Formula  Symmetry  Functional  Result
Cu3Ga2Y  P6_3/mmc  r²SCAN  colour CIELAB (L*) 82; colour CIELAB (a*) -2; colour CIELAB (b*) 18; colour CIELAB (C*) 18
SrScF5  Immm  r²SCAN  gap slope with pressure 56.3 meV/GPa; computed gap slope with log volume -3.64 eV; computed least direct gap slope with log volume -3.64 eV; hydrostatic bulk modulus 64.7 GPa
Br12HgMn5  C2/m  r2SCAN+U+rVV10  energy above hull 7 meV/atom; density 4.83 g/cm³; formation energy with spin-orbit coupling -1.128 eV/atom
IrTi4Zr  C2/m  r²SCAN  net moment 0.0 μB/atom